Simulation summary

AlNaS<sub>2</sub> (space group I-4m2) by DFT (PBEsol) → harmonic average of the effective mass of holes over crystal directions 0.948 m₀, c<sub>11</sub> 126.8 GPa, c<sub>12</sub> 1.99 GPa, c<sub>13</sub> 18.28 GPa, c<sub>33</sub> 90.37 GPa
RbHgAuS2 (space group Cmme) by r2SCAN+SOC → harmonic average of the effective mass of holes over crystal directions 0.762 m₀
BaK<sub>2</sub>O<sub>7</sub>Ta<sub>2</sub> (space group I4/mmm) by DFT (PBEsol) → harmonic average of the effective mass of holes over crystal directions 1.653 m₀, shear modulus (VRH average) 60.01 GPa, aggregate Young's modulus Y (VRH) 151.7 GPa, c<sub>11</sub> 296.5 GPa, c<sub>12</sub> 56.60 GPa
HgK<sub>2</sub>S<sub>3</sub>SeSi (space group Cm) by PBEsol+D3 (remark: doubtful) → harmonic average of the effective mass of holes over crystal directions 1.320 m₀
AgCaCl<sub>3</sub> (space group P-31m) by r2SCAN+D4 (remark: doubtful) → harmonic average of the effective mass of holes over crystal directions 1.405 m₀
CaKSb (space group P6<sub>3</sub>/mmc) by mBEEF → harmonic average of the effective mass of holes over crystal directions 0.204 m₀
Ag<sub>2</sub>Hg<sub>2</sub>S<sub>5</sub>Sc<sub>2</sub>Te (space group P1) by BEEF-vdW (remark: doubtful) → harmonic average of the effective mass of holes over crystal directions 0.627 m₀
NaAlGeO4 (space group I-4) by DFT (PBEsol) (remark: doubtful) → harmonic average of the effective mass of holes over crystal directions 3.216 m₀
C<sub>5</sub>Si<sub>4</sub>Ti (space group R3m) by DFT (PBEsol) → harmonic average of the effective mass of holes over crystal directions 0.734 m₀, shear modulus (VRH average) 87.51 GPa, aggregate Young's modulus Y (VRH) 230.3 GPa, c<sub>11</sub> 427.3 GPa, c<sub>12</sub> 114.5 GPa
LiTe<sub>2</sub>Y (space group R-3m) by DFT (PBEsol) → harmonic average of the effective mass of holes over crystal directions 0.456 m₀, shear modulus (VRH average) 21.99 GPa, aggregate Young's modulus Y (VRH) 54.86 GPa, c<sub>11</sub> 73.76 GPa, c<sub>12</sub> 20.65 GPa
O<sub>4</sub>Sn<sub>3</sub>Sr (space group P-62c) by AK13 → harmonic average of the effective mass of holes over crystal directions 0.989 m₀
KSTl (space group P2<sub>1</sub>/m) by r2SCAN+rVV10+SOC → harmonic average of the effective mass of holes over crystal directions 0.855 m₀
AgO<sub>4</sub>VZn (space group I-4) by DFT (PBEsol) (remark: doubtful) → harmonic average of the effective mass of holes over crystal directions 5.122 m₀
ScBiAs2O8 (space group Pnc2) by r2SCAN meta-GGA → harmonic average of the effective mass of holes over crystal directions 0.916 m₀, ω<sub>max</sub>(Γ) of the simulation cell 846.0 cm^-1, mixing energy relative to BiAsO<sub>4</sub> and ScAsO<sub>4</sub> in the Pbcn structure 26.28 meV per atom
HI<sub>2</sub>K (space group I4/mcm) by HLE17 (remark: doubtful) → harmonic average of the effective mass of holes over crystal directions 1.073 m₀
CsNaSe (space group P4<sub>2</sub>/mmc) by r2SCAN meta-GGA → harmonic average of the effective mass of holes over crystal directions 1.904 m₀
As<sub>4</sub>GeMg<sub>2</sub>Si (space group I-4) by r2SCAN meta-GGA → harmonic average of the effective mass of holes over crystal directions 0.248 m₀, shear modulus (VRH average) 30.98 GPa, aggregate Young's modulus Y (VRH) 79.86 GPa, ω<sub>max</sub>(Γ) of the simulation cell 384.5 cm^-1, mixing energy relative to MgSiAs<sub>2</sub> and MgGeAs<sub>2</sub> in the I-42d structure -0.454 meV per atom, Poisson's ratio (Hill) 0.289
CsLi₂AsBr₆ (space group #148) by GAM → harmonic average of the effective mass of holes over crystal directions 2.294 m₀
HfTiS4 (space group Pmn21) by SCAN+rVV10 → harmonic average of the effective mass of holes over crystal directions 0.920 m₀
Be2PN3 (space group Cmc21) by DFT-LDA → harmonic average of the effective mass of holes over crystal directions 0.967 m₀
Ca<sub>2</sub>In<sub>4</sub>O<sub>7</sub>S (space group R3m) by DFT (PBEsol) → harmonic average of the effective mass of holes over crystal directions 0.910 m₀, shear modulus (VRH average) 31.95 GPa, aggregate Young's modulus Y (VRH) 87.12 GPa, ω<sub>max</sub>(Γ) of the simulation cell 555.9 cm^-1, mixing energy relative to CaIn<sub>2</sub>O<sub>4</sub> and CaIn<sub>2</sub>S<sub>4</sub> in the Fd-3m structure 42.78 meV per atom, Poisson's ratio (Hill) 0.363
HgPbSe<sub>2</sub> (space group P3m1) by SOGGA11 → harmonic average of the effective mass of holes over crystal directions 1.059 m₀, shear modulus (VRH average) 5.27 GPa, aggregate Young's modulus Y (VRH) 14.72 GPa, c<sub>11</sub> 36.87 GPa, c<sub>12</sub> 20.12 GPa
CdLiPSe<sub>4</sub> (space group I-4) by r2SCAN meta-GGA → harmonic average of the effective mass of holes over crystal directions 0.824 m₀
Hg<sub>3</sub>S<sub>2</sub>Se (space group C2/c) by TM (remark: doubtful) → harmonic average of the effective mass of holes over crystal directions 0.831 m₀